Simulation summary

a shorted FeCAP made of (111)-oriented Pca21 HfO2 and Ru(0001) electrodes (6 cation planes thick, hcp Ru strained to fit the film, abrupt single-domain model, polarization counted from cubic fluorite, with 1/2 O removed for each outermost cation at its top interface, polarized away from the top interface) was studied in PBEsol on r2SCAN+rVV10 geometries (remark: not checked against measurements; includes any change in the interface's reconstruction), where its O extraction energy from the stoichiometric interface (μO from O2 at 0 K, no correction applied) equals 3.72 eV per O removed.